First-principles data

Compound & System & Theory & Remark & Result \\
\hline
elementary step cyclo[CH$_{2}$CH$_{2}$CH$_{2}$CH$_{2}$CHCH]* → cyclo[CH$_{2}$CH$_{2}$CH$_{2}$CHCHCH]* + H* on the Ru(0001) surface & - & RPBE//rev-vdW-DF2 & not checked against measurements & reaction energy for separately adsorbed reactants and products -0.47 eV \\
amorphous SiO$_{2}$ with 4.1 OH/nm² & reaction [C7H17NO2Si]H* + Hf(NMe2)4 → [C7H17NO2Si]Hf(NMe2)3* + HNMe2 (Hf(NMe2)4 = tetrakis(dimethylamido)hafnium) at a full inhibitor layer of (3-aminopropyl)triethoxysilane (bound by APTES + H* → SiC7H18NO2* + C2H6O; 1.4 per nm²), 1.45 nm² cell & optB88-vdW//r2SCAN+rVV10 & not checked against measurements; one patch of a glass that a learned potential made; the slab has a lower form & reaction energy with the products still adsorbed, referenced to the separated reactants -1.26 eV; energy of the separated products relative to the separated reactants -0.45 eV \\
the reaction Mo(CH2CHCH2)* + O* → Mo* + CH2CH(CH2)O* on Mo(110) & - & optB88-vdW//rev-vdW-DF2 & this method puts whole depositions too far uphill & reaction energy for separately adsorbed reactants and products 1.75 eV \\